First-principles data

amorphous Ga-Zn oxide (Ga:Zn = 1:5), Zn atom (neighbours O at 1.93, 1.94 and 1.95 Å; H at 1.68 Å; nearest metal Ga at 2.82 Å; 1.68 Å from the defect) at an O vacancy with one H 2.1 Å away (charge -1; as H on metal; the missing O was bonded to 1 Ga and 2 Zn; the metals nearest to the vacant site are Ga at 1.4 Å, Zn at 1.7 Å, Zn at 1.7 Å, Zn at 2.9 Å and Ga at 3.2 Å) by HSE06 ΔSCF on r2SCAN geometries (remark: not checked against measurements; a learned potential made the glass; metals trap two of the electrons, and in HSE06 such forms are almost never as stable as charge +1; without the cell's charged background, about 0.2 eV higher per unit of positive charge) -> core-level Zn 2p binding-energy shift (relative to its element's mean in the defect-free film) -0.29 eV
amorphous In-Zn oxide (In:Zn = 1:2), Zn atom (neighbours O at 1.94, 1.99, 2.01 and 2.41 Å; H at 1.63 Å; nearest metal In at 2.95 Å; 1.63 Å from the defect) at an O vacancy with one H 2.6 Å away (charge -1; as H on metal; the missing O was bonded to 2 In and 1 Zn; the metals nearest to the vacant site are Zn at 1.7 Å, In at 1.7 Å, In at 1.9 Å, In at 3.2 Å and Zn at 3.7 Å) by r2SCAN ΔSCF (remark: not checked against measurements; a learned potential made the glass; metals trap two of the electrons, and in HSE06 such forms are almost never as stable as charge +1; without the cell's charged background, about 0.2 eV higher per unit of positive charge) -> core-level Zn 2p binding-energy shift (relative to its element's mean in the defect-free film) 0.01 eV
indium zinc oxide (amorphous, 2 In per 1 Zn), Zn atom (neighbours O at 1.89, 2.00, 2.23 and 2.30 Å; H at 1.74 Å; nearest metal In at 3.11 Å; 1.74 Å from the defect) at an O vacancy holding one H (charge +1; as H on metal; the missing O was bonded to 4 In and 1 Zn; nearest metals Zn at 2.1 Å, In at 2.3 Å, In at 2.3 Å, In at 2.5 Å and In at 2.7 Å) by LAK ΔSCF on r2SCAN geometries (remark: not checked against measurements; a learned potential made the glass; without the cell's charged background, about 0.2 eV higher per unit of positive charge) -> core-level Zn 2p binding-energy shift (relative to its element's mean in the defect-free film) 0.29 eV
In-Ga-Zn oxide (amorphous, 4:1:1 metal atomic ratio), Zn atom (neighbours O at 1.88, 2.00 and 2.06 Å; H at 1.62 Å; nearest metal In at 3.02 Å; 1.62 Å from the defect) at an O vacancy holding one H (charge -1; as H on metal; the missing O was bonded to 3 In and 1 Zn; nearest metals In at 1.9 Å, Zn at 2.2 Å, In at 2.3 Å, In at 2.5 Å and Ga at 3.2 Å) by r2SCAN ΔSCF (remark: not checked against measurements; a learned potential made the glass; it may ionize in a larger cell; metals trap two of the electrons, and in HSE06 such forms are almost never as stable as charge +1; without the cell's charged background, about 0.2 eV higher per unit of positive charge) -> core-level Zn 2p binding-energy shift (relative to its element's mean in the defect-free film) -0.36 eV
amorphous InGaZnO4 of low density (4.75 g/cm³), Zn atom (neighbours O at 1.90, 1.93 and 1.97 Å; H at 1.82 Å; nearest metal Zn at 2.80 Å; 1.82 Å from the defect) at an O vacancy holding two H (charge 0; as two H on metals; the missing O was bonded to 1 In and 3 Zn; nearest metals Zn at 1.8 Å, In at 1.9 Å, Zn at 2.0 Å, Zn at 3.2 Å and Zn at 3.2 Å) by LAK ΔSCF on r2SCAN geometries (remark: not checked against measurements; a learned potential made the glass; includes a lasting rearrangement of the glass) -> core-level Zn 2p binding-energy shift (relative to its element's mean in the defect-free film) 0.16 eV